DFT results

Q: What does DFT-HSE06 give for a tungsten atom occupying a titanium lattice site (site 1 of 2) in γ-O₅Ti₃ (space group C2/c) (16.7% W doping) (remark: doubtful: a missing or small moment may come from starting with too little spin, or none)?
A: The mean density of states in a window of roughly ±0.4 eV centred on EF is 0.085 states/eV per atom.

Q: What does r2SCAN+rVV10 give for a selenium atom occupying a chlorine lattice site in ClISn (space group Pnma) (1 out of 8)?
A: The cell parameter a is 8.592 angstrom, the unit-cell edge length b is 4.349 angstrom, the unit-cell parameter c is 10.21 angstrom, the doped-site bond distance d_avg, averaged over the 3 nearest neighbours is 2.798 angstrom and the lattice volume change on a per-atom basis is 0.524 %.

Task: estimate the DFT-PBEsol result for an aluminum atom occupying a lead lattice site (site 3 of 3) in Hf₃O₁₂Pb₄Ti (space group Pm) (1 out of 8).
Answer: net magnetic moment of the simulation cell (spin only) 1 μ_B and largest local spin magnetic moment μ_spin 0.126 μ_B

Task: estimate the r2SCAN+rVV10 result for a neutral cobalt antisite on the iron site in CoFeSb₂Ti₂ (space group P4̄m2) (24-atom supercell).
Answer: mean density of states in a window of roughly ±0.4 eV centred on EF 0.284 states/eV per atom, spin polarization near the Fermi level -72.32 %, net magnetic moment of the simulation cell (spin only) 2.998 μ_B and largest local spin magnetic moment μ_spin 2.068 μ_B

Q: What does SevenNet-0 (machine-learned potential) give for a (010)-oriented Fe₄Mn surface (space group Fmmm) (t_film = 7.8 Å)?
A: The surface formation energy is 1.58 J/m2.

Q: What does r2SCAN+SOC give for a gold atom occupying a silver lattice site in AgCu₂PS₄ (space group Pmn2₁) (1 out of 4)?
A: The calculated maximum gap around the Fermi energy is 1.337 eV and the calculated HOMO-LUMO energy gap ΔEHL is 1.337 eV.

Task: estimate the rVV10 result for an iodine atom occupying a tellurium lattice site in Pt₂Te (space group P6₃/mmc) (1 out of 8) (remark: doubtful: it includes the strain energy of another functional's geometry).
Answer: substitution energy 0.73 eV

Task: estimate the MACE-MPA-0 (machine-learned potential) result for BiMnSbSc₃Zr₃ (space group P6̄).
Answer: Hill-averaged shear modulus GH 37.08 GPa, VRH Young's modulus 92.93 GPa, maximum zone-centre phonon frequency ω_max of the modelled cell 193.5 cm^-1, energy of mixing ΔE_mix (reference states: Sc₃Zr₃MnSb₂ and Sc₃Zr₃MnBi₂, both in space group P6̄2m) 3.327 meV atom⁻¹, Poisson's ratio (Voigt–Reuss–Hill average) 0.253 and longitudinal sound velocity vl (polycrystalline) 4.149 km/s